Calculated properties

Within r2SCAN + Landauer transport, the asymmetric Σ51 (1 4̄ 0)/(1̄0 2̄ 7) grain boundary (48.9°) in bcc Mo with an interstitial C atom (MLIP stability rank 50/123 (rank 1 most stable), solute coverage 0.81 atoms/nm²) (remark: this method missed its lab check on pure metals' clean boundaries) is found to have a change in specific resistance relative to the clean grain boundary of 0.026 fΩ m², an AR of 1.04 fΩ m², a mean reflection coefficient for electrons arriving from the (1 4̄ 0) grain of 57.0 %, a mean reflection coefficient for electrons arriving from the (1̄0 2̄ 7) grain of 54.8 % and an areal Landauer conductance of 0.5350 ×10¹⁵ S/m².
Ni at the Σ5 (310)[001] symmetric tilt grain boundary in fcc Rh (sitting substitutionally on Rh positions, solute excess counted as 4.38 solute atoms per nm²) was studied in PBEsol + Landauer transport (remark: the same calculation in r2SCAN missed its lab check on pure metals' clean boundaries; the functionals differ widely on the added resistance; what a magnetic solute adds depends strongly on the functional; the functionals differ on the solute's moment; may not be converged; its magnetic state is unsure), where its change in specific resistance relative to the clean grain boundary equals -0.040 fΩ m², its AR equals 0.503 fΩ m², its mean electron reflectivity equals 54.2 % and its areal Landauer conductance equals 1.077 ×10¹⁵ S/m².